Task: estimate the HSE06 result for a neutral H interstitial in ScMnFe2C (P4/mmm) (40-atom cell).
Answer: density of states within about 0.4 eV of the Fermi energy 0.329 states/eV per atom, spin polarization near EF -19.87 %, total magnetization of the cell 34.71 μB and highest spin moment of any atom 3.164 μB

Q: What does PBEsol give for Y3Ni2AuIn3 (P31m)?
A: The density of states within about 0.4 eV of the Fermi energy is 0.626 states/eV per atom.

Q: What does BEEF-vdW give for a Re atom occupying a Mn lattice site (Re_Mn) in TiMnAl2 (P4/mmm) (1 in every 8 substituted)?
A: The density of states within about 0.4 eV of the Fermi energy is 0.750 states/eV per atom, the spin polarization near EF is -16.62 %, the total magnetization of the cell is 18.99 μB and the highest spin moment of any atom is 2.498 μB.

Task: estimate the optPBE-vdW result for a neutral Ge vacancy (V_Ge) (site 1 of 4) in GeSiC (P1) (calculated in a cell of 48 atoms).
Answer: density of states within about 0.4 eV of the Fermi energy 0.131 states/eV per atom

Task: estimate the HSEsol result for a neutral Cu vacancy (V_Cu) (next to 12 Cu) in AgCu9 (P4/m) (calculated in a cell of 30 atoms).
Answer: density of states within about 0.4 eV of the Fermi energy 0.229 states/eV per atom

Q: What does HSE06 give for a Zr atom occupying a vanadium lattice site (Zr_V) in VW (Pm-3m) (1 in every 16 substituted)?
A: The density of states within about 0.4 eV of the Fermi energy is 0.759 states/eV per atom.

Q: What does r2SCAN give for PdCu2Se4 (Imma)?
A: The density of states within about 0.4 eV of the Fermi energy is 0.610 states/eV per atom.

Task: estimate the HSE06 result for a neutral N vacancy (V_N) (site 3 of 3) in TaW4N5 (P-6m2) (calculated in a cell of 40 atoms).
Answer: density of states within about 0.4 eV of the Fermi energy 0.340 states/eV per atom

Q: What does PBEsol give for a neutral Pt-on-Bi antisite (next to 1 Bi and 3 Pd) in PtPd3Bi8 (R-3) (24-atom cell)?
A: The density of states within about 0.4 eV of the Fermi energy is 0.500 states/eV per atom.

Task: estimate the r²SCAN-L result for a Ni atom occupying a Co lattice site (Ni_Co) (next to 8 Co and 4 Pd) in Co5Pd3 (I4/mmm) (doped with 20% nickel).
Answer: density of states within about 0.4 eV of the Fermi energy 1.019 states/eV per atom, spin polarization near EF -73.52 %, total magnetization of the cell 9.034 μB and highest spin moment of any atom 1.877 μB

Q: What does r²SCAN-L give for WC-type VC?
A: The density of states within about 0.4 eV of the Fermi energy is 0.535 states/eV per atom, the spin polarization near EF is 2.91 % and the highest spin moment of any atom is 0.708 μB.

Q: What does r²SCAN+SOC give for Ga2AlN2P (P6_3mc)?
A: The density of states within about 0.4 eV of the Fermi energy is 0.041 states/eV per atom.